Relaxed structures from a DFT study of As on P's site at the In core of the 30° Shockley partial in InP (F-43m)

They can include metastable forms and reference structures, such as a clean host or a free molecule. Learned potentials proposed many of the starting structures, and made any amorphous part.

The defect in the dipole's cell (AsIn288P287, charge +1, net moment 1 μB), relaxed in r2SCAN:
576
Lattice="22.3452 -20.4671 0.9988 21.172 20.4671 -0.9253 0 0 16.707" pbc="T T T"
P 13.01 9.78 -0.399
In 27.544 7.225 -0.254
P 27.513 9.779 -0.256
In 15.438 10.624 -0.273
In 29.907 10.644 -0.341
P 17.895 6.387 -0.225
P 25.142 6.375 -0.193
In 20.313 7.227 -0.19
P 20.285 9.782 -0.206
In 22.698 10.628 -0.202
P 15.47 13.188 -0.25
P 22.7 13.185 -0.163
In 17.895 14.037 -0.172
In 25.106 14.036 -0.199
In 25.212 3.822 -0.132
P 17.976 16.596 -0.075
P 25.132 16.591 -0.115
In 20.399 17.468 -0.055
In 15.86 0.441 0.036
In 22.94 0.414 0.029
P 13.523 -0.481 0.142
In 27.989 -2.986 0.244
In 13.55 -3.035 0.294
P 30.529 -7.232 0.396
P 32.972 -3.746 0.386
In 11.177 -6.567 0.484
In 32.948 -6.335 0.489
P 11.228 -4.052 0.494
P 8.738 -7.283 0.62
In 6.349 -3.006 0.738
In 35.416 -2.961 0.843
P 6.395 -0.444 0.873
In 4.062 0.469 0.993
P 42.967 -0.44 1.1
In 40.578 0.429 1.163
P 4.409 3.003 1.245
P 35.658 -0.414 1.261
In 6.862 3.832 1.306
P 6.923 6.388 1.423
In 35.962 3.915 1.509
P 9.977 -0.638 1.632
P 35.976 6.456 1.555
In 9.362 7.201 1.62
P 11.894 2.919 1.72
P 33.547 3.156 1.716
In 31.142 7.294 1.702
P 31.131 9.836 1.731
In 11.797 10.662 1.667
In 14.304 3.822 1.847
P 14.247 6.379 1.767
P 28.759 6.399 1.832
P 16.656 9.784 1.826
In 26.31 10.63 1.839
In 28.806 3.845 1.89
P 21.524 6.377 1.906
In 16.671 7.226 1.854
In 23.933 7.225 1.895
P 23.904 9.78 1.884
In 19.076 10.629 1.882
P 19.095 13.188 1.919
P 26.306 13.184 1.875
In 21.51 14.042 1.935
P 19.183 2.975 1.956
P 26.42 2.972 1.963
In 21.594 3.823 1.971
P 21.572 16.6 2.029
In 23.983 17.468 2.001
P 24.175 -0.442 2.116
P 31.307 -0.449 2.054
In 12.246 0.409 2.145
In 19.346 0.426 2.136
In 26.57 0.42 2.081
In 21.947 -16.616 2.247
P 16.947 -0.428 2.186
In 33.548 0.677 2.155
P 19.538 -17.48 2.293
P 22.01 -14.058 2.334
In 24.426 -13.209 2.342
In 21.997 -6.391 2.341
P 21.927 -3.837 2.266
In 17.102 -2.981 2.3
In 24.338 -2.993 2.276
In 17.212 -13.182 2.394
P 17.205 -10.632 2.425
P 24.448 -10.649 2.373
In 19.615 -9.789 2.376
In 26.869 -9.807 2.419
P 19.585 -7.235 2.359
P 26.86 -7.245 2.389
In 14.753 -6.403 2.448
P 14.709 -3.847 2.409
P 29.238 -3.834 2.364
In 31.664 -2.979 2.422
In 29.282 -6.398 2.464
In 9.965 -3.102 2.477
P 31.729 -10.689 2.565
In 12.375 -9.814 2.565
P 12.357 -7.266 2.609
P 34.166 -7.226 2.603
In 7.534 -6.435 2.717
In 36.601 -6.412 2.826
P 7.562 -3.884 2.776
In 7.827 0.429 2.803
P 36.663 -3.847 2.914
In 39.112 -3.015 3.013
P 2.977 -0.439 3.101
P 39.369 -0.462 3.232
In 0.59 0.437 3.161
In 37.002 0.411 3.322
P 8.137 2.929 3.378
P 37.116 2.978 3.564
In 10.595 3.722 3.748
P 10.586 6.307 3.73
In 34.777 7.279 3.662
In 32.343 4.005 3.807
P 32.345 6.524 3.796
In 13.003 7.208 3.837
P 13.008 9.783 3.776
In 29.924 10.661 3.832
In 27.548 7.247 3.921
P 27.523 9.799 3.92
In 15.433 10.633 3.904
P 15.458 13.198 3.929
P 15.528 2.967 3.972
P 30.013 2.988 3.973
In 17.954 3.816 4.03
In 25.209 3.828 4.043
P 17.889 6.373 3.954
P 25.149 6.382 3.982
In 20.308 7.221 3.99
P 20.288 9.779 3.971
In 22.702 10.632 3.976
P 22.718 13.192 4.013
In 17.885 14.038 4.009
In 25.126 14.051 3.978
In 30.093 0.424 4.135
P 22.811 2.971 4.067
P 17.947 16.597 4.109
P 25.195 16.613 4.06
In 20.37 17.462 4.123
P 27.728 -0.454 4.206
P 20.581 -0.438 4.211
In 15.662 0.423 4.238
In 22.972 0.42 4.194
P 23.134 -17.474 4.335
In 25.556 -16.612 4.341
In 20.717 -2.989 4.349
In 18.343 -16.615 4.392
P 25.63 -14.055 4.435
In 20.805 -13.203 4.429
P 23.209 -7.242 4.438
P 18.316 -3.841 4.381
P 25.564 -3.846 4.382
In 27.982 -3 4.426
P 13.223 -0.436 4.371
P 18.394 -14.057 4.471
In 28.056 -13.212 4.503
P 20.816 -10.645 4.463
P 28.091 -10.649 4.519
In 16.004 -9.795 4.525
In 23.231 -9.799 4.458
P 15.976 -7.246 4.519
In 18.379 -6.394 4.45
In 25.628 -6.403 4.466
In 13.477 -2.987 4.476
P 13.602 -10.65 4.621
In 30.519 -9.805 4.633
P 30.531 -7.229 4.573
P 32.988 -3.754 4.556
In 11.115 -6.357 4.671
In 32.953 -6.343 4.667
P 11.059 -3.767 4.688
P 8.733 -7.255 4.796
In 6.438 -2.999 4.907
In 35.447 -2.999 5.007
P 6.74 -0.44 4.997
In 4.296 0.427 5.136
P 42.88 -0.444 5.288
In 33.547 0.67 5.312
P 35.789 -0.464 5.412
In 40.496 0.432 5.365
P 4.448 2.982 5.412
In 6.887 3.815 5.464
P 6.935 6.377 5.586
In 35.97 3.91 5.667
P 35.977 6.452 5.738
In 9.366 7.201 5.788
In 11.798 10.664 5.844
P 11.843 2.884 5.927
P 33.561 3.134 5.853
P 14.233 6.355 5.946
In 31.135 7.305 5.905
P 31.128 9.844 5.913
In 14.275 3.791 6.035
In 28.792 3.852 6.045
P 28.752 6.404 6.005
In 16.659 7.214 6.029
P 16.651 9.776 5.998
In 26.309 10.623 6.019
P 19.191 2.974 6.131
P 26.408 2.971 6.136
In 21.6 3.821 6.149
P 21.527 6.375 6.082
In 23.936 7.222 6.072
P 23.903 9.777 6.061
In 19.073 10.624 6.056
P 19.097 13.183 6.089
P 26.3 13.176 6.059
In 21.512 14.042 6.105
P 31.425 -0.406 6.197
P 21.579 16.601 6.189
In 23.989 17.477 6.155
P 16.969 -0.438 6.284
P 24.144 -0.447 6.306
In 19.363 0.425 6.273
In 26.529 0.419 6.281
In 21.931 -16.613 6.428
P 19.518 -17.479 6.474
P 22.002 -14.056 6.512
In 24.418 -13.2 6.52
P 24.447 -10.642 6.55
P 19.581 -7.237 6.544
In 21.993 -6.395 6.523
P 14.71 -3.857 6.536
P 21.921 -3.841 6.451
P 29.252 -3.821 6.538
In 17.102 -2.989 6.457
In 24.33 -2.997 6.454
In 17.212 -13.183 6.573
P 17.203 -10.632 6.61
In 19.613 -9.791 6.557
In 26.87 -9.801 6.6
P 26.865 -7.239 6.565
In 14.759 -6.41 6.606
In 29.288 -6.388 6.642
In 31.678 -2.946 6.579
In 12.105 0.401 6.567
P 31.73 -10.69 6.739
In 12.375 -9.82 6.702
P 12.36 -7.274 6.698
P 34.164 -7.227 6.785
In 7.528 -6.451 6.906
In 9.928 -3.103 6.917
In 36.596 -6.403 7.014
P 7.53 -3.905 6.998
P 36.643 -3.837 7.12
In 39.088 -2.997 7.199
P 3.005 -0.428 7.188
In 7.684 0.445 7.231
In 0.61 0.436 7.274
P 39.278 -0.438 7.437
In 36.89 0.466 7.576
P 8.092 2.964 7.581
P 9.934 -0.63 7.744
P 37.093 3.014 7.754
In 34.763 7.289 7.841
In 10.563 3.741 7.944
P 10.577 6.319 7.909
P 13.011 9.779 7.947
In 32.349 3.911 7.973
P 32.354 6.459 7.961
In 13 7.208 8.012
In 29.908 10.644 8.015
P 15.557 2.974 8.145
P 29.987 3.011 8.133
P 17.896 6.387 8.129
In 27.544 7.225 8.107
P 20.285 9.782 8.149
P 27.513 9.778 8.1
In 15.436 10.63 8.077
P 15.467 13.195 8.1
In 30.15 0.471 8.242
P 22.81 2.966 8.25
In 17.969 3.835 8.202
In 25.212 3.82 8.228
P 25.142 6.374 8.163
In 20.314 7.226 8.166
In 22.698 10.628 8.153
P 22.701 13.184 8.191
In 17.893 14.041 8.178
In 25.106 14.036 8.156
P 25.132 16.59 8.239
P 17.973 16.6 8.264
In 20.395 17.47 8.291
P 20.536 -0.434 8.398
P 27.772 -0.439 8.351
In 15.862 0.441 8.391
In 22.939 0.413 8.384
P 23.141 -17.476 8.5
In 25.565 -16.615 8.499
In 20.701 -2.985 8.527
P 13.524 -0.481 8.496
In 18.332 -16.614 8.576
P 25.633 -14.059 8.6
In 20.802 -13.204 8.609
P 20.818 -10.647 8.64
In 23.232 -9.8 8.637
P 23.213 -7.243 8.614
In 18.364 -6.389 8.629
In 25.631 -6.4 8.642
P 18.295 -3.833 8.561
P 25.564 -3.843 8.554
In 13.55 -3.035 8.649
In 27.977 -2.987 8.591
P 18.392 -14.056 8.651
In 28.062 -13.225 8.669
P 28.092 -10.66 8.694
In 15.987 -9.791 8.704
P 15.956 -7.236 8.7
P 30.528 -7.235 8.749
P 32.977 -3.75 8.717
P 13.575 -10.625 8.798
In 30.519 -9.811 8.809
In 11.178 -6.567 8.838
In 32.947 -6.335 8.845
P 11.228 -4.052 8.849
P 8.739 -7.283 8.975
In 6.349 -3.007 9.093
In 35.417 -2.93 9.204
P 6.395 -0.444 9.226
In 4.061 0.468 9.346
P 42.947 -0.437 9.443
In 40.551 0.427 9.504
P 35.611 -0.393 9.616
P 4.409 3.002 9.599
In 6.862 3.83 9.66
P 6.923 6.386 9.776
In 35.926 3.898 9.868
P 35.971 6.444 9.91
P 9.977 -0.638 9.987
P 33.524 3.125 10.048
In 9.361 7.199 9.973
In 11.8 10.655 10.016
P 11.894 2.919 10.073
P 14.246 6.38 10.12
In 31.145 7.288 10.061
P 31.133 9.832 10.085
In 14.304 3.823 10.2
P 28.762 6.389 10.186
In 16.67 7.228 10.206
P 16.654 9.786 10.177
P 23.905 9.779 10.239
In 19.075 10.632 10.234
In 26.311 10.628 10.196
P 26.306 13.183 10.23
P 31.256 -0.435 10.343
P 19.185 2.975 10.311
P 26.426 2.968 10.318
In 21.597 3.821 10.329
In 28.819 3.832 10.257
P 21.526 6.376 10.261
In 23.936 7.223 10.252
P 19.093 13.192 10.271
In 21.508 14.045 10.287
In 26.571 0.415 10.439
P 21.568 16.603 10.378
In 23.979 17.469 10.352
P 16.95 -0.428 10.542
P 24.175 -0.444 10.471
In 12.246 0.409 10.499
In 19.35 0.426 10.493
P 19.527 -17.482 10.644
In 21.937 -16.619 10.599
P 21.926 -3.839 10.62
In 24.338 -2.995 10.629
P 22.005 -14.062 10.687
In 17.204 -13.187 10.749
In 24.422 -13.213 10.695
P 24.444 -10.654 10.726
In 19.612 -9.792 10.729
P 26.854 -7.252 10.742
P 19.584 -7.237 10.712
In 21.995 -6.393 10.695
P 29.209 -3.847 10.707
In 17.103 -2.981 10.655
In 31.609 -2.94 10.698
In 33.509 0.658 10.684
P 17.203 -10.636 10.779
In 26.865 -9.812 10.773
In 14.754 -6.403 10.802
In 29.276 -6.406 10.816
P 14.71 -3.847 10.763
In 9.964 -3.103 10.831
P 31.729 -10.692 10.918
In 12.376 -9.816 10.92
P 12.358 -7.268 10.963
P 34.171 -7.238 10.95
In 7.534 -6.436 11.072
P 7.561 -3.886 11.13
In 36.601 -6.405 11.18
In 7.826 0.429 11.157
P 36.678 -3.842 11.262
In 39.121 -3.01 11.359
P 2.969 -0.438 11.451
In 0.58 0.435 11.506
P 39.37 -0.459 11.581
In 36.987 0.388 11.681
P 8.137 2.928 11.732
P 37.102 2.968 11.915
In 34.776 7.275 12.016
In 10.594 3.722 12.101
P 10.586 6.306 12.084
P 13.008 9.781 12.129
In 32.379 3.989 12.166
P 32.348 6.514 12.152
In 13.003 7.207 12.191
In 29.927 10.656 12.187
P 15.528 2.968 12.326
P 30.038 2.97 12.328
P 17.888 6.374 12.307
P 25.154 6.378 12.337
In 20.307 7.223 12.342
In 27.556 7.239 12.277
P 20.287 9.781 12.323
P 27.525 9.793 12.275
In 15.432 10.632 12.256
In 22.7 10.634 12.329
P 15.459 13.197 12.279
In 25.124 14.052 12.331
P 22.818 2.969 12.424
In 17.953 3.817 12.383
In 25.219 3.823 12.4
P 22.715 13.193 12.365
In 17.884 14.04 12.362
P 25.192 16.614 12.412
In 30.119 0.393 12.486
P 17.949 16.599 12.461
In 20.37 17.463 12.476
P 27.735 -0.453 12.563
P 20.589 -0.437 12.568
In 15.662 0.424 12.592
In 22.983 0.419 12.554
P 23.129 -17.475 12.685
In 18.323 -16.621 12.743
In 25.551 -16.615 12.693
P 18.319 -3.84 12.736
P 25.561 -3.849 12.736
In 20.72 -2.989 12.703
P 13.223 -0.436 12.725
P 18.392 -14.061 12.824
P 25.627 -14.059 12.787
In 20.801 -13.206 12.782
P 20.814 -10.647 12.816
In 23.229 -9.801 12.811
P 23.208 -7.244 12.791
In 18.38 -6.393 12.804
In 25.627 -6.405 12.819
In 13.477 -2.987 12.83
In 27.978 -2.997 12.779
In 28.052 -13.217 12.856
P 28.086 -10.655 12.873
In 16.004 -9.795 12.879
P 15.977 -7.246 12.873
P 30.523 -7.241 12.925
As 32.999 -3.726 12.884
P 13.604 -10.652 12.975
In 30.513 -9.813 12.986
In 11.115 -6.358 13.024
In 32.952 -6.377 13.018
P 11.059 -3.768 13.042
P 8.734 -7.259 13.15
In 6.435 -2.999 13.26
P 6.736 -0.44 13.35
In 35.524 -2.958 13.378
In 4.291 0.427 13.487
In 33.593 0.646 13.495
P 42.884 -0.444 13.64
In 40.499 0.431 13.714
P 35.853 -0.453 13.821
P 4.446 2.981 13.764
In 6.885 3.814 13.817
P 6.933 6.376 13.939
In 35.958 3.904 14.021
P 35.982 6.449 14.09
In 9.365 7.2 14.142
P 33.574 3.099 14.22
In 11.799 10.657 14.202
P 11.842 2.884 14.281
P 14.232 6.356 14.301
In 31.142 7.296 14.259
P 31.131 9.838 14.269
In 14.274 3.792 14.388
In 28.815 3.836 14.393
P 21.527 6.376 14.434
P 28.76 6.393 14.361
In 16.658 7.214 14.382
In 23.936 7.222 14.422
P 16.65 9.776 14.351
P 23.902 9.777 14.413
In 19.072 10.625 14.409
In 26.309 10.623 14.37
P 19.096 13.184 14.443
P 26.299 13.176 14.411
P 19.191 2.975 14.483
P 26.424 2.969 14.495
In 21.601 3.822 14.501
In 21.511 14.043 14.459
P 21.577 16.602 14.544
In 23.987 17.478 14.51
P 16.97 -0.437 14.637
P 31.473 -0.372 14.568
In 19.364 0.425 14.626
In 26.555 0.417 14.645
P 24.164 -0.444 14.668
P 19.515 -17.478 14.821
In 21.927 -16.614 14.779
P 21.926 -3.838 14.806
In 17.102 -2.988 14.81
In 24.338 -2.995 14.81
P 22.002 -14.057 14.865
In 17.213 -13.183 14.925
In 24.417 -13.2 14.873
P 24.446 -10.642 14.903
In 19.615 -9.789 14.91
P 19.583 -7.235 14.897
P 26.866 -7.239 14.919
In 21.995 -6.393 14.877
P 14.711 -3.856 14.889
P 29.246 -3.82 14.894
In 12.104 0.401 14.92
P 17.206 -10.632 14.964
In 26.869 -9.801 14.952
In 14.759 -6.41 14.959
In 29.29 -6.386 14.993
In 31.655 -2.899 14.963
P 31.73 -10.692 15.092
In 12.376 -9.821 15.054
P 12.361 -7.274 15.051
P 34.167 -7.236 15.143
In 7.527 -6.451 15.258
In 9.927 -3.103 15.27
In 36.6 -6.414 15.368
P 7.529 -3.905 15.351
P 36.671 -3.852 15.487
P 3.006 -0.427 15.542
In 39.106 -2.997 15.563
In 0.612 0.437 15.628
In 7.681 0.445 15.583
P 39.324 -0.442 15.81
In 36.947 0.474 15.926
P 8.091 2.964 15.934
P 9.932 -0.63 16.096
P 37.11 3.021 16.106
In 34.767 7.292 16.187
In 10.562 3.741 16.297
In 32.369 3.906 16.304
P 10.576 6.319 16.263
P 32.361 6.456 16.323
In 12.999 7.208 16.368
P 15.556 2.974 16.498
P 30.005 3.012 16.502
In 30.197 0.473 16.602
P 22.81 2.967 16.602
In 17.968 3.836 16.554
P 27.811 -0.434 16.726
P 20.537 -0.432 16.75
P 23.141 -17.474 16.851
In 18.345 -16.609 16.929
In 25.564 -16.614 16.852
P 18.296 -3.832 16.914
P 25.573 -3.838 16.914
In 20.702 -2.984 16.88
P 18.399 -14.052 17.003
P 25.634 -14.058 16.953
In 20.808 -13.2 16.962
In 28.062 -13.224 17.022
P 28.093 -10.658 17.047
P 20.822 -10.644 16.994
In 23.235 -9.796 16.991
P 23.218 -7.239 16.968
In 18.365 -6.388 16.982
In 25.635 -6.396 16.995
In 15.989 -9.79 17.056
P 15.957 -7.235 17.054
P 13.577 -10.623 17.152
In 30.519 -9.809 17.161
